Simulation summary

We ran ωB97X-D3(BJ) on the activated complex through which SiH2ClCH3 and Al(CH3)3 exchange ligands in the gas phase to form SiH2(CH3)2 and Al(CH3)2Cl (singlet PES) and found that its length of the developing aluminum–chlorine bond is 2.29 Å and its Mayer bond index for the forming Al-Cl bond is 0.59.